compound  symmetry  method  remark  formation energy [eV/atom]
ZrRuGe₂Si₂  C2  PBE  doubtful: it includes the strain energy of another functional's geometry  -0.25
CrSe2  P63/mmc  r²SCAN+rVV10  -  -0.43
BaPbRu₂O₆  I-42m  PBEsol  -  -1.43
ordered CdS₀.₅Se₀.₅  Amm2  revPBE  doubtful: it includes the strain energy of another functional's geometry  -0.42
ordered AlP₀.₈As₀.₂  R3m  PBE  -  -0.60
La3AgSnS7  P63  PBE  -  -1.51
TaNbCo6  P-6m2  PBEsol  -  -0.25
ordered ZnS₀.₅Se₀.₅  P6₃mc  r2SCAN  doubtful: it includes the strain energy of another functional's geometry  -0.91
ordered GaAs₀.₈Sb₀.₂  I-4m2  r2SCAN  doubtful: it includes the strain energy of another functional's geometry  -0.39
CO₂  P6₄22  PW91  -  -0.60
ordered W₀.₂₅Mo₀.₇₅S₂  Imm2  rev-vdW-DF2  -  -1.02
BiRuO₃  R3c  LAK  doubtful: it relaxed to a cell whose proportions differ from the given one's by over 8%  -1.20
AuAg₉In₂  Cmmm  r2SCAN  -  -0.05
Ge₃Ga₂Te₆  R3m  vdW-DF-cx  -  -0.17
Ti₄IrCu₃  P4/mmm  PBE  doubtful: it includes the strain energy of another functional's geometry  -0.26
TiNbSi₂  Fm-3m  optB88-vdW  -  -0.15
AlTaO₄  C2/c  r2SCAN  doubtful: it includes the strain energy of another functional's geometry  -3.12
ordered GaTe₀.₅Se₀.₂₅S₀.₂₅  Pm  PBE+D3(BJ)  -  -0.45
ordered Al₀.₆₂₅In₀.₁₂₅Ga₀.₂₅P₀.₂₅As₀.₇₅  Pm  PET-MAD-S 1.6 (machine-learned potential)  -  -0.56
ZrV2N3  I4/mmm  SevenNet-0 (machine-learned potential)  -  -1.16
In3GaAl2N6  P3m1  PET-OMat-S (machine-learned potential)  -  -0.45
Na₂CoCrO₄  C2/c  PBE+U  -  -1.91
ordered RuGe₀.₂₅Si₀.₇₅  Pm  PBE  -  -0.46
Cs3BrI2  C2/m  PET-OMAD-S (machine-learned potential)  -  -1.73